Computed values

Formula; Symmetry; Functional; L* (CIELAB colour); Color coordinate a*; b*; Colour coordinate C* (CIELAB)
Ni2Co; Immm; r²SCAN; 84; 2; -2; 2
Cu5Ge; R32; r²SCAN; 85; 3; 4; 5
Ga6ZnRh5; Immm; r²SCAN; 74; 0.00; -3; 3
Y3Se4; I4/mmm; r2SCAN+rVV10; 50; -3; -10; 11
InBi2Se4; R-3m; r2SCAN+rVV10; 71; 3; -7; 8
NiCr3; Cmmm; r²SCAN; 79; 1; -1; 1
CaPd9In2; P4/mmm; r²SCAN; 81; 0.00; -1; 1
Zn3Cu4Pt; Pmma; r²SCAN; 87; 2; 11; 11